Within r2SCAN+rVV10, a single Pd adatom on bare TiN(100) (remark: the program warned about an electronic state) is found to have a distance to the nearest N atom (at its lowest site) of 2.01 Å, a height above the clean surface's outermost atom (at its lowest site) of 1.90 Å, a Bader charge (at its lowest site) of -0.32 e and a magnitude of its Hirshfeld spin moment (at its lowest site) of 0.10 μB.